Computed values

CsIOF<sub>4</sub> in Pnma by r²SCAN+rVV10 => bulk modulus K 17 GPa
tetragonal rutile tin dioxide by DFT (r2SCAN) => formation energy -1.87 eV per atom [experimental value: formation enthalpy = -580.7 kJ/mol, or -2.006 eV/atom (tetragonal, 298 K)]
Fe3Co5 in Cmmm by DFT (r2SCAN) => net spin moment 2.28 μ_B/atom
Ga<sub>8</sub>O<sub>5</sub>(BO<sub>4</sub>)(BO<sub>3</sub>)<sub>3</sub> in Cm by AMSET without the carriers' screening of phonons (r²SCAN's bands fitted to HSE06's, with spin-orbit coupling) => electron mobility at 900 K (AMSET) 7 cm² V⁻¹ s⁻¹, maximum n-type power factor at 900 K (AMSET) 2.0 μW/(cm K²), S (AMSET, n<sub>e</sub> = 10¹⁹ cm⁻³, T = 900 K) -311 μV/K, peak n-type ZT at 900 K with an assumed lattice thermal conductivity 0.15, electron drift mobility along the second-best axis at T = 900 K from AMSET 7 cm² V⁻¹ s⁻¹, 1/τ<sub>POP</sub> (electrons, pure crystal, 900 K) 501.5 per ps
alpha-bismuth arsenate by an independent-particle absorption spectrum (r²SCAN, shifted to HSE06's gap) => theoretical energy of the absorption threshold above the fundamental gap 0.17 eV, optical birefringence at 589 nm 0.078, index of refraction at 589 nm 2.10 [experimental value: refractive index = 2.2 (rooseveltite, at 589 nm)]
Ca<sub>3</sub>MoO<sub>6</sub> in R-3 by DFT (r2SCAN) => high-frequency dielectric constant ε<sub>∞</sub> (r2SCAN) 4.00
alpha-manganese molybdate in C2/m, temperature: 300 by Boltzmann equation in PET-OMat, on a structure that the potential relaxed and DFT didn't (remark: without scattering by spins) => phononic thermal conductivity κ<sub>ph</sub> parallel to the crystallographic b axis at 300 K from the BTE with a machine learning potential (MLP) 1.26 W m⁻¹ K⁻¹, lattice contribution to the c-axis thermal conductivity at 300 K from Boltzmann transport theory with a machine learning potential (MLP) 1.35 W m⁻¹ K⁻¹
ordered MgSn<sub>0.5</sub>Ge<sub>0.5</sub>N<sub>2</sub> in Pmn2<sub>1</sub>, temperature: 300, grain: 20, mass of: Ge, mass: 24.3 by Boltzmann equation in the hybrid HSE06, with Ge's mass set to 24.3 => HSE06 mean phonon thermal conductivity κ<sub>ph</sub> from the Boltzmann transport equation for 20 nm grains at 300 K with the mass of one atomic species altered 6.94 W m⁻¹ K⁻¹
SrRhGe<sub>2</sub> in Cmcm by DFT (r2SCAN) => bulk modulus K 85 GPa
La<sub>3</sub>TiO in Pm-3m by r²SCAN+rVV10 => volume per atom 25.8 Å³/atom
SnNbO<sub>4</sub>(20-1) slab in Cm by DFT (r2SCAN) (remark: may be polar) => surface energy γ 0.75 J/m2
Mn3Fe5 in Cmmm by r²SCAN+DMFT at 600 K with a fixed double counting, paramagnetic, from the conductivity under 0.5 eV => ħω_p (DMFT, σ(ω) integrated from 0 to 0.5 eV) 5.15 eV
V<sub>3</sub>Zn<sub>2</sub> in I4/mmm by DFT (r2SCAN) => volume per atom 14.0 Å³/atom
Li2PbGeS4 in I-42m by r²SCAN+rVV10 => phononic thermal conductivity κ<sub>ph</sub> parallel to the crystallographic a axis at 300 K from the BTE at the r2SCAN level 0.95 W m⁻¹ K⁻¹, lattice thermal conductivity along the b axis at 300 K (BTE, r2SCAN) 0.95 W m⁻¹ K⁻¹, c-axis κ<sub>lat</sub> at 300 K from first-principles Boltzmann transport (r²SCAN) 0.75 W m⁻¹ K⁻¹, mean free path above which phonons carry half of the heat at 300 K (Boltzmann transport, r²SCAN) 1.7 nm, average lattice thermal conductivity κ<sub>L</sub> at 300 K without isotope scattering (Boltzmann transport equation, r2SCAN) 0.90 W m⁻¹ K⁻¹, four-phonon scattering fraction for heat-carrying modes at 300 K from the Boltzmann transport equation with r2SCAN 32.6 %
Mg<sub>2</sub>ZnS<sub>3</sub> in Cc by hybrid DFT (HSE06) => theoretical electronic band gap 4.07 eV
VCoAs in Pnma by r²SCAN, quasi-harmonic to first order => direction-averaged linear expansion coefficient α<sub>L</sub>(300 K) computed with the r2SCAN functional 9.83 ppm/°C, r2SCAN average linear TEC in the range 300–1000 K 10.6 ppm/°C, Grüneisen γ (300 K, r²SCAN) 1.67, thermal pressure coefficient αK_T at 300 K calculated with r²SCAN 4.88 MPa/K
Sc<sub>2</sub>CoIn in P4/mmm by DFT (r2SCAN) => calculated density 5.73 g cm⁻³, decomposition energy (negative if stable) -9 meV atom⁻¹, cohesive energy per atom 4.26 eV per atom, electronic density of states at the Fermi level N(E<sub>F</sub>) 0.44 per eV per atom
BaH(OH) in Pnma by DFT (r2SCAN) => theoretical minimum direct energy gap 4.37 eV
La2Zr2O7 in Fd-3m by HSEsol => theoretical electronic band gap 5.57 eV
BaZrO3 in I4/mcm by DFT (r2SCAN) => formation energy -3.60 eV per atom [experimental value: BaZrO3 (Pm-3m): formation enthalpy = -1779.4 kJ/mol]
CuPt-ordered In<sub>0.5</sub>Ga<sub>0.5</sub>P by derived from AMSET without the carriers' screening of phonons (r²SCAN's bands fitted to HSE06's, with spin-orbit coupling), and from the phonons' Boltzmann equation (r²SCAN+rVV10) => peak p-type ZT at 600 K with the lattice thermal conductivity scaled from 300 K 0.083
TaBe in Cmcm by DFT (r2SCAN) => formation energy -0.21 eV per atom
R-niobium pentoxide by DFT (r2SCAN) => formation energy -2.88 eV per atom [experimental value: Nb2O5 (phase not stated): formation enthalpy = -455.2 kcal/mol (298 K, combustion calorimetry)]
Li2PtO2 in Immm by derived from AMSET without the carriers' screening of phonons (r²SCAN's bands fitted to HSE06's, with spin-orbit coupling), and from the phonons' Boltzmann equation (r²SCAN) => peak p-type ZT at 600 K with the lattice thermal conductivity scaled from 300 K 0.053